Calculated properties

Crystal & Symmetry & Case & Method & Remark & Result \\
\hline
a-InGaZnO$_{4}$ at a low density of 5.24 g/cm³ & - & O atom (bonded to 1 Ga and 2 Zn; 3.34 Å from the defect) at an O vacancy holding two H (charge +2; as one H on metal and a hydroxyl; the missing O was bonded to 2 Ga and 2 Zn; nearest metals Ga at 1.8 Å, Ga at 1.9 Å, Zn at 2.6 Å, Zn at 3.4 Å and Zn at 3.6 Å) & LAK on r2SCAN geometries & such values missed their lab check; a learned potential made the glass; includes a lasting rearrangement of the glass & quadrupole coupling C_Q of ¹⁷O -3.08 MHz \\
amorphous In-Ga-Zn oxide (In:Ga:Zn = 3:1:2) & - & O atom (bonded to 3 In and 1 Zn; 3.12 Å from the defect) at interstitial H (charge -1; as a hydroxyl; nearest metals Zn at 2.3 Å, Ga at 2.4 Å, Zn at 2.7 Å, In at 2.8 Å and Ga at 2.8 Å) & LAK on r2SCAN geometries & such values missed their lab check; a learned potential made the glass; it may ionize in a larger cell; metals trap two of the electrons, and in HSE06 such forms are almost never as stable as charge +1; includes a lasting rearrangement of the glass & quadrupole coupling C_Q of ¹⁷O 2.04 MHz \\
GaP & F$\bar{4}$3m & (111) intrinsic stacking fault, stretched by 3% perpendicular to the plane, with the work term for that constant stress included, periodic images 45 Å apart & TASK on r2SCAN geometries & not checked against measurements & calculated band gap narrowing 0.017 eV; valence band edge relative to the perfect crystal's 0.016 eV; conduction band edge relative to the perfect crystal's 0.000 eV \\
individual Ti atom on an uncovered GaN(10$\bar{1}$0) substrate & - & - & r2SCAN+rVV10 & - & distance to the nearest N atom (at the easiest hop's saddle) 1.83 Å; height above the clean surface's outermost atom (at the easiest hop's saddle) 1.79 Å; Bader charge (at the easiest hop's saddle) 0.94 e; magnitude of its Hirshfeld spin moment (at the easiest hop's saddle) 1.90 μB \\
gaseous AlCl3(OH2) & - & name: aquatrichloroaluminium & ωB97X-D3(BJ) & - & largest Cl-Al-O angle 105 degrees \\
β-ZrF$_{4}$ (100) surface & - & reaction Zr* + F* + Hacac(g) → Zr(acac)* + HF(g) at a top Zr atom (originally bonded to 6 F), periodic surface cell, 1.54 nm² in area & ωB97M-V//r2SCAN+rVV10 & not checked against measurements & reaction energy of the ligand's uptake -1.19 eV \\
alpha-Al$_{2}$O$_{3}$ & R$\bar{3}$c & yttrium–vacancy complex (Y$_\text{Al}$–V$_\text{Al}$), in the energetically most favorable arrangement on its migration route & DFT-r2SCAN & a rival form or path lies close; not checked against measurements & relaxation volume (charge -3, Fermi level at the valence band top) 17.2 Å³; relaxation volume (charge -3, Fermi level at the conduction band bottom) -6.7 Å³ \\
clean Si(001)-2x1 with its in-plane lattice constant changed by +3.0% & - & reaction P (second layer) + Si (top layer) → P (top layer) + Si (second layer) (direct exchange between the top two layers; the two bonded atoms swap places directly, with no adatom or vacancy to help), slab model with a 2.51 nm² lateral cell & RPBE//r2SCAN+rVV10 & not checked against measurements; a bare dimer is flat rather than buckled in some state; its electronic state is in doubt; on this stretched face a flat dimer may be lower & reverse barrier 1.73 eV \\
amorphous 1:3:6 indium-gallium-zinc oxide & - & O atom (neighbours Zn at 1.96 Å (which has 3 O), Zn at 1.96 Å (4 O), Zn at 1.98 Å (4 O), Zn at 2.14 Å (5 O); 3.2 Å from the defect) at an O vacancy holding one H (charge 0; as H on metal; the missing O was bonded to 1 In, 1 Ga and 2 Zn; nearest metals Zn at 1.7 Å, Zn at 1.9 Å, Ga at 2.2 Å, In at 2.3 Å and Zn at 2.8 Å) & DFT-r2SCAN & a learned potential made the glass; it may ionize in a larger cell; this form is never the stable one in HSE06 & net s spin on the atom (in its PAW sphere) 0.008 electrons; net p spin on the atom (in its PAW sphere) 0.046 electrons \\
SiO$_{2}$(101) (α-cristobalite) with a surface hydroxyl density of 4.9 nm⁻² in the form of single silanols & - & etch step (*O)3Si(OH) + HF(g) → (*O)2SiF(OH) + *OH (HF breaking the Si-O back bond), periodic surface cell, 1.63 nm² in area & r2SCAN+rVV10 & - & Si-F distance at the transition state (a bond that the reaction forms) 1.97 Å; O-H distance at the transition state (a bond that the reaction forms) 1.11 Å; F-H distance at the transition state (a bond that the reaction breaks) 1.26 Å; Si-O distance at the transition state (a bond that the reaction breaks) 1.76 Å; lower bound on the transition state's imaginary frequency 535 cm-1 \\
polar orthorhombic (Pca21) HfO$_{2}$ with Y on 18.8% of the cation sites and compensating vacancies on 4.69% of the O sites & - & 0 GPa, Hf$_{26}$Y$_{6}$O$_{61}$ quasirandom supercell, single configuration, single domain, 1-axis on the long axis, 3-axis on the polarization vector as defined from cubic fluorite & DFT-PBEsol & not checked against measurements; the polar phase is strongly distorted & elastic constant C11 329 GPa; elastic constant C22 389 GPa; elastic constant C33 390 GPa; elastic constant C23 131 GPa; elastic constant C13 111 GPa; elastic constant C12 119 GPa \\
Al$_{3}$Hf & I4/mmm & vacancy on the hafnium sublattice (V$_\text{Hf}$), tetragonal D0_22-ordered, space group I4/mmm (No. 139) & DFT-r2SCAN & - & relaxation volume (108-site supercell) -5.5 Å³ \\
monoclinic Ga$_{2}$O$_{3}$ & - & V$_\text{O}$-mediated N$_\text{O}$ diffusion, path: the lowest for long-range travel along one line, charge +1 & DFT-r2SCAN & a rival form or path lies close; not checked against measurements & migration barrier at a hydrostatic volume change of -1.5% 2.341 eV; migration barrier at a hydrostatic volume change of +1.5% 2.345 eV; migration barrier at -2% biaxial strain in the (001) plane 2.299 eV; migration barrier at +2% biaxial strain in the (001) plane 2.355 eV; migration barrier at -1% strain under uniaxial stress along [100] 2.396 eV; migration barrier at +1% strain under uniaxial stress along [100] 2.301 eV \\
the gas-phase dissociation MoFCl5⁺ → MoCl5⁺ + F & - & - & ωB97M-V//ωB97X-D3(BJ) & not checked against measurements & dissociation energy at 0 K 1.89 eV \\
elementary step SiFI* → SiI* + F* on Si-terminated MoSi$_{2}$(10$\bar{1}$1) (hexagonal phase) & - & - & harmonic transition-state theory on optB88-vdW//rev-vdW-DF2 & the same calculation in rev-vdW-DF2 missed its lab check on barriers & log10 of the backward rate constant in s⁻¹ (300 °C, per site at unit coverages) 7.1 \\
the gas-phase reaction Re(SiH3)(CO)5 → Re(CO)5 + SiH3 & - & - & a collision-limit estimate on r2SCAN-D4//PBE0-D3(BJ) & not checked against measurements & log10 of an upper bound on the high-pressure rate constant in s⁻¹ (200 °C) -10.1; log10 of an upper bound on the high-pressure rate constant in s⁻¹ (300 °C) -5.1; log10 of an upper bound on the high-pressure rate constant in s⁻¹ (400 °C) -1.6 \\
the reaction AlH(CH3)Br* → Al(CH3)Br* + H* on Al/Sc-terminated Al3Sc(111) & - & - & optB88-vdW//rev-vdW-DF2 & this method puts whole depositions too far uphill & reaction energy (each species adsorbed separately) -0.37 eV \\
conversion of aqueous [Pb(C$_{2}$H$_{3}$N$_{3}$)(H$_{2}$O)$_{5}$]²⁺ to [Pb(C$_{2}$H$_{2}$N$_{3}$)(H$_{2}$O)$_{3}$]⁺ and H⁺ accompanied by loss of 2 H$_{2}$O molecules & - & ligand, in any protonation state: 1,2,4-triazole & ωB97M-V/SMD//B3LYP-D4 with no outer waters and a literature proton hydration energy & this method missed its lab check; the method's mean absolute error on like measurements is 4.1 log units & pKa at 25 °C 2.8; standard Gibbs energy of reaction at 25 °C 15.7 kJ/mol \\
amorphous HfO$_{2}$ with 6.7 OH/nm² & - & reaction [C6H13S]* + Hf(NMe2)4 → NMe2* + [C6H13S]Hf(NMe2)3 (Hf(NMe2)4 = tetrakis(dimethylamido)hafnium) at a full inhibitor layer of hexanethiol (bound by HexSH + OH* → C6H13S* + H2O; 4.2 per nm²), 1.19 nm² of surface per supercell & rev-vdW-DF2//r2SCAN+rVV10 & not checked against measurements; one patch of a glass that a learned potential made; the separated products may be too high & reaction energy (from the separated reactants to the separated products) 1.77 eV \\
LiNbO3-type LiO$_{3}$Ta & - & magnesium replacing tantalum (Mg$_\text{Ta}$) & DFT-HSE06 & the carriers may be the host's own; a charge may not be stable; the host's gap is unsure & transition level above valence band (+3/+1) 0.93 eV; transition level below conduction band (+3/+1) 4.56 eV \\
bare m-ZrO$_{2}$($\bar{1}$11) with adsorbed TaCl$_{5}$ & - & associative (non-dissociative) adsorption at 0.75 nm⁻² & r2SCAN+rVV10 & - & shortest bond from adsorbate Cl to surface Zr 2.72 Å; shortest bond from adsorbate Ta to surface O 1.88 Å; largest change in Ta-Cl bond length on adsorption 0.210 Å \\
4H-CSi & P6$_{3}$mc & fluorine replacing carbon (F$_\text{C}$), quasi-cubic (k) C site, total magnetic moment 0 μB for q = +3 and 1 μB for q = +2, metastable configuration for q = +3 & DD-r2SCAN & one charge is never the lowest (negative U) & mass-weighted displacement ΔQ between the charge states (+3/+2) 2.76 amu^½ Å; largest displacement of an atom between the charge states (+3/+2) 0.51 Å \\
N on O's site in amorphous In-Zn oxide (In:Zn = 1:1) & - & mean over sites, Fermi level at the conduction band minimum, against ½N2 and ½O2 & DFT-HSE06 & a learned potential made the glass; not checked against measurements, and a related check on crystals missed & formation energy (charge +1) 5.15 eV; formation energy (charge -1) 4.23 eV \\
gas-phase negative ion formation via e⁻ + TaBr$_{2}$ → TaBr⁻ + Br & - & - & PBE0-D3(BJ)//ωB97X-D3(BJ) & not checked against measurements; includes a large, rough spin-orbit shift; a ground state's spin is unsure & thermochemical threshold energy at 0 K 3.29 eV \\
TiN(111), with a full layer of O in the places of the next N, and H on one O in three & - & surface Ti atom (bonded to H and 3 O, and to 2 Cl and Mo of the adsorbate; 0.8 Å above the adsorbate-free surface's top heavy atom) beside intact adsorbed MoCl5, coverage 1.08 per nm² & r2SCAN on r2SCAN+rVV10 geometries & an idealized termination; may be in another magnetic state; a bond of the surface opens & Bader charge of Ti (ground state) 2.17 e; local spin moment of Ti (ground state) 0.01 μB \\
amorphous In-Ga-Zn oxide (In:Ga:Zn = 2:2:1) & - & O atom (bonded to 2 In and 1 Ga; to 3 In and 1 Ga without the defect; 3.47 Å from the defect) at interstitial H (charge +1; as a hydroxyl; nearest metals In at 2.6 Å, In at 2.8 Å, In at 2.9 Å, In at 3.0 Å and Ga at 3.1 Å) & DFT-r2SCAN & such values missed their lab check; a learned potential made the glass & quadrupole coupling C_Q of ¹⁷O 4.81 MHz; field-gradient asymmetry η 0.46 \\
beryllium–cesium neutral-atom pair in isolation & - & lowest-lying state found, unrestricted orbitals & scalar-relativistic r2SCAN & - & expectation value of S² (0.125 Å apart) 3.75; expectation value of S² (0.15 Å apart) 3.75; expectation value of S² (0.2 Å apart) 3.75; expectation value of S² (0.25 Å apart) 3.75; expectation value of S² (0.3 Å apart) 3.75; expectation value of S² (0.35 Å apart) 3.75 \\
the gas-phase ion-pair formation e⁻ + BH2Et → BH2⁻ + C2H5⁺ + e⁻ & - & - & CCSD(T)//ωB97X-D3(BJ) & not checked against measurements; a ground state's spin is unsure & thermochemical threshold energy at 0 K 12.16 eV \\
CH$_{3}$CNHCH$_{3}$* dissociation to CH$_{3}$CNHCH$_{2}$* + H* at the (111) surface of rhodium & - & - & rev-vdW-DF2 & - & C-H distance in the transition state (breaking bond) 1.46 Å; magnitude of the transition state's imaginary frequency (rigid slab) 935 cm-1; net Bader charge on the adsorbate in the transition state -0.11 e; zero-point correction to the forward barrier -0.17 eV \\
germanium–strontium neutral-atom pair in isolation & - & collision: head-on, energy: CM frame, electronic state: lowest found & scalar-relativistic MP2 & not checked against measurements & distance of closest approach (at 1000 eV) 0.614 Å; distance of closest approach (at 3000 eV) 0.4299 Å \\
Ga vacancy containing extra H near the interface of amorphous Al$_{2}$O$_{3}$ on amorphous InGaZnO$_{4}$ & - & distance from interface 1 into the amorphous InGaZnO$_{4}$: 2.2 Å & DFT-HSE06 & one site in one model; the passivant doesn't stay bonded at the defect; includes a wider rearrangement of the stack; its depth differs with its charge; this method missed its lab check & transition level above valence band of amorphous InGaZnO4 (+2/0) 1.58 eV \\
N$_{3}$Ta$_{4}$ & I4/mmm & vacancy-mediated migration of molybdenum, ordered alloy, substitutional on Ta sites and paired with V_Ta, chemical-potential limits at the pure elements or where vacancies form spontaneously, no competing phases considered & DFT-r2SCAN & this method missed its lab check; diffusion in real samples may be far faster & activation energy of diffusion with equilibrium vacancies (Ta-rich) 4.88 eV; activation energy of diffusion with equilibrium vacancies (N-rich) 4.60 eV \\